Computed values

compound & space group & system & functional & ΔV/V [%] \\
\hline
RuCoNiSi$_6$ & P3m1 & external pressure of 10 GPa & DFT (PBE) & -5.407 \\